First-principles data

* C interstitial near the SiO$_2$/4H-SiC(1$\bar{1}$00) interface, defect bonded to 1 O and 1 Si at q = +2 and to 1 O and 2 Si at q = -2, located in amorphous SiO$_2$ 5.1 Å from interface 2: HSE06 (remark: one site in one model; this method missed its lab check) isotropic C-13 hyperfine coupling of the atom with the most spin (charge state +1) 239.8 MHz